{"compound": "Ag (111) [Fm-3m]/Mg2Sn (111) [Fm-3m] interface", "method": "r²SCAN+rVV10", "minimum atom–atom distance between film and substrate [angstrom]": 2.72, "interface dipole potential step ΔV [eV]": 1.52}
{"compound": "LaZn (110) [Pm-3m]/CoAsS (010) [Pca21] interface", "method": "r²SCAN+rVV10", "minimum atom–atom distance between film and substrate [angstrom]": 2.39, "interface dipole potential step ΔV [eV]": -1.96}
{"compound": "I4/mmm TiAl3(112) on Pna21 ZnSiN2(010)", "method": "r²SCAN+rVV10", "minimum atom–atom distance between film and substrate [angstrom]": 1.96, "interface dipole potential step ΔV [eV]": -0.0700}
{"compound": "Fm-3m Ag(100) on P21/c LaVO4(011)", "method": "r²SCAN+rVV10", "minimum atom–atom distance between film and substrate [angstrom]": 2.35, "interface dipole potential step ΔV [eV]": 0.418}